At the r²SCAN-L level, a neutral Si-site vacancy (next to 4 Hf, 1 Nb and 4 Si) in HfNbSi6Ti in Cm (36-atom cell, from the pure elements) (remark: doubtful: it includes the strain energy of another functional's geometry) shows an energy of formation of 1.74 eV.
According to TM, a neutral Sc antisite on the Ga site in ordered Sc0.75Ga0.25N in Cmmm (32-atom cell, from the pure elements) (remark: doubtful: it includes the strain energy of another functional's geometry) has an energy of formation of -3.88 eV.
According to hybrid DFT (HSE06), a neutral Sb vacancy (site 2 of 2) in GaAlSb2 in C222 (24-atom cell, from the pure elements) (remark: doubtful: it includes the strain energy of another functional's geometry) has an energy of formation of 3.62 eV.
According to DFT (r2SCAN), a neutral Sn-site vacancy (site 2 of 2) in InLa12Sn3 in P4/mmm (32-atom cell, from the pure elements) has an energy of formation of 4.09 eV.
At the r²SCAN+rVV10 level, a neutral O vacancy in MgH4O2At2 in C2/m (36-atom cell, from the pure elements) (remark: doubtful: it includes the strain energy of another functional's geometry) shows an energy of formation of 3.76 eV.
According to DFT (r2SCAN), neutral interstitial Ag in Ag2Au3In3 in C2/m (24-atom cell, from the pure elements) (remark: doubtful: the cell, or its vacuum, may be too small for this result) has an energy of formation of 0.83 eV.
According to r²SCAN+SOC, a neutral C-site vacancy (next to 3 Nb and 3 Ta) in C6Nb2Ta3Ti in P-1 (24-atom cell, from the pure elements) (remark: doubtful: it includes the strain energy of another functional's geometry) has an energy of formation of 0.56 eV.
At the hybrid DFT (HSE06) level, a neutral Ti-site vacancy in HfN4Ti2 in Cmcm (42-atom cell, from the pure elements) (remark: doubtful: it includes the strain energy of another functional's geometry) shows an energy of formation of 10.62 eV.
At the DFT (r2SCAN) level, a neutral Se-site vacancy in NpOSe in P4/nmm (24-atom cell, from the pure elements) (remark: doubtful: it includes the strain energy of another functional's geometry) shows an energy of formation of 0.62 eV.
At the r²SCAN+rVV10 level, a neutral Y-site vacancy (next to 12 Ni and 4 Y) in HfNi8Y3 in R3m (36-atom cell, from the pure elements) shows an energy of formation of 0.01 eV.
According to PET-MAD-S 1.6+D3(BJ) (machine-learned potential), a neutral Cd-site vacancy (site 2 of 3) in Cd5PbSe6 in R3 (24-atom cell, from the pure elements) has an energy of formation of 2.23 eV.
At the BEEF-vdW level, a neutral Ru-site vacancy (site 2 of 2) in PdRu3Si3Zr2 in Amm2 (36-atom cell, from the pure elements) (remark: doubtful: it includes the strain energy of another functional's geometry) shows an energy of formation of 1.60 eV.